Computed values

| Formula | Space group | Case | Functional | Remark | Result |
|---|---|---|---|---|---|
| CaMg2CdO4 | Cmmm | -1.5% biaxial strain in the (001) plane | PBEsol+D3(BJ) | - | average high-frequency dielectric constant 4.044; directionally averaged long-wavelength refractive index 2.011 |
| PbZn3Se3Te | P3m1, no. 156 | - | GGA-PBEsol | without LO-TO splitting | maximum zone-center phonon frequency (no LO-TO splitting) 212 1/cm |
| Ca2HFCl2 | P-4m2, no. 115 | - | AM05 | - | conduction-band effective mass 0.62 m_0 |
| Ti3MoAl2 | P-3m1, no. 164 | - | r²SCAN | without LO-TO splitting | maximum zone-center phonon frequency (no LO-TO splitting) 378 1/cm |
| Cs2PbBr4 | C2/m, no. 12 | - | DD-RSH-CAM | - | calculated Eg 4.96 eV |
| LaSbO4 | I41/a | - | r²SCAN | - | ΔEf -2.59 eV atom⁻¹ |
| GdSc4 | I4/mmm, no. 139 | - | MVS | not the ground state | calculated Eg 0.00 eV |
| BaGa2O4 | Fd-3m, no. 227 | - | r²SCAN | - | average high-frequency dielectric constant 4.160; directionally averaged long-wavelength refractive index 2.040; birefringence n∥ − n⊥ relative to the optic axis 0.000 |
| Y4Se5S | P-1, no. 2 | - | GGA-PBEsol | - | bulk elastic modulus 48 GPa |
| GeP | R3m, no. 160 | - | r²SCAN+rVV10 | - | frequency of the lowest Γ-point optical mode (negative values denote imaginary frequencies) 74.94 1/cm |
| ScPd5P | P4/mmm, no. 123 | - | GGA-PBEsol | - | density of states within about 0.2 eV of the Fermi energy 0.242 states/eV per atom; VRH shear modulus G 67.13 GPa; modulus of elasticity (Hill average) 179.3 GPa; elastic stiffness c11 257.1 GPa; elastic stiffness c12 168.9 GPa; elastic stiffness c13 124.5 GPa |
| Na3AsS4 | I-43m, no. 217 | - | r²SCAN | - | ΔEf -0.94 eV atom⁻¹ |
| MnSb2 | I4/mcm, no. 140 | - | PET-OMat-S (machine-learned potential) | - | ΔEf 0.05 eV atom⁻¹ |
| MnFe2ZnN | P4/mmm, no. 123 | - | r²SCAN+SOC | - | density of states within about 0.2 eV of the Fermi energy 0.463 states/eV per atom; maximum site-projected spin moment 3.422 Bohr magnetons; max. abs. orbital moment on a single atom 0.040 Bohr magnetons |
| Nb4VCrC2N4 | Cm | +3% biaxial strain in the (100) plane | r²SCAN | - | density of states within about 0.4 eV of the Fermi energy 0.385 states/eV per atom; strain energy per atom 37.66 meV/atom; average of the two in-plane principal stresses (tension taken as positive) 19.02 GPa |
| Sr2PtH4 | I4/mmm, no. 139 | - | GGA-PBEsol | - | harmonic average of the effective mass of holes over crystal directions 0.530 m_0; VRH shear modulus G 26.92 GPa; modulus of elasticity (Hill average) 68.01 GPa; elastic stiffness c11 91.00 GPa; elastic stiffness c12 25.80 GPa |